Calculated properties

CaLaCuTeSe2 [Cmcm] by r2SCAN+rVV10 → DOS effective mass m_d* of the conduction band 1.1 m_0, effective density of states in the conduction band at room temperature 3.1e+19 cm^-3, energy difference between the first and second conduction bands 0.19 eV, effective mass (holes) 0.69 m_0, valence band DOS mass 1.5 m_0, 300 K effective density of valence-band states N_V 4.6e+19 cm^-3
Rh6IrAl [P4/mmm] by DFT (r2SCAN) → absorptive part of the interband relative permittivity at 0.5 eV 139, absorptive part of the interband relative permittivity at 0.75 eV 97, absorptive part of the interband relative permittivity at 1 eV 87, absorptive part of the interband relative permittivity at 1.25 eV 88, absorptive part of the interband relative permittivity at 1.5 eV 65, absorptive part of the interband relative permittivity at 2 eV 35
Hf3Rh2CuAl3 [P-62m] by DFT (r2SCAN) → principal EFG component V_zz at the Cu site 4.24 ×10²¹ V/m², copper electric field gradient (EFG) asymmetry parameter 0.00, absolute value of eQV_zz/h at the copper nucleus 22.5 MHz, position of the highest-frequency peak in the copper NQR spectrum 11.3 MHz, principal EFG component V_zz at the Al site 1.63 ×10²¹ V/m², aluminum electric field gradient (EFG) asymmetry parameter 0.94
BiCu2AlS4 [I-42m] by r2SCAN shifted to the HSE06 gap → n(0) 2.80, high-frequency dielectric constant 7.83, n(589 nm) 3.20, birefringence in the long-wavelength limit 0.185, double refraction for 589 nm light 0.320, photon energy hν at the 1 per micron onset of direct absorption 1.80 eV
Hf4Ni3Ir [Pm] by DFT (r2SCAN) → calculated E_gap 0.00 eV
W3O8 [P2/c] by hybrid DFT (HSE06) → calculated E_gap 1.16 eV
TiNi9Al2 [P4/mmm] by DFT (r2SCAN) → absorptive part of the interband relative permittivity at 3 eV 15, absorptive part of the interband relative permittivity at 5 eV 7.4
Ag4SiP8 [I41/a] by r2SCAN shifted to the HSE06 gap → n(0) 3.44, high-frequency dielectric constant 11.9, n(589 nm) 4.42, birefringence in the long-wavelength limit 0.055, double refraction for 589 nm light 0.001, photon energy hν at the 1 per micron onset of direct absorption 2.01 eV
LiOsO4 [P2/c] by DFT (r2SCAN) → DOS(E_F) (with SOC) 0.30 per eV per atom, cohesive energy with SOC 4.83 eV atom⁻¹
Li4CoPtO6 [C2] by r2SCAN+U → average volume per atom 8.6 Å³/atom
Cs3PbZn2F9 [P-3m1] by DFT (r2SCAN) → m_n* parallel to the (001) plane 0.53 m_0, electron effective mass along c 0.56 m_0
Tb2Ni12As7 [P-6] by DFT (r2SCAN) → plasma energy ħω_p 1.96 eV, Fermi-surface rms average of v_F 1.98 ×10⁵ m/s, product of resistivity and mean free path 28.1 ×10⁻¹⁶ Ω m², ω_p,min 1.32 eV, largest principal plasma frequency 2.84 eV, ρλ product along the best axis 14.7 ×10⁻¹⁶ Ω m²